Simulation summary

Calculations on a sheet of InSbSeTe2 with WC yield a hole eff. mass (directional harmonic avg.) of 0.336 m₀.